DFT results

HSE06 on r2SCAN geometries predicts that an O atom (bonded to 2 In, 1 Ga and 1 Zn at 1.85 to 2.29 Å) in amorphous InGaZnO4 (cooled at 3 K/ps) (defect-free, quenched sample 2) (remark: such values missed their lab check; a learned potential made the glass) has an electric quadrupole coupling constant C_Q of the O-17 nucleus of 4.62 MHz.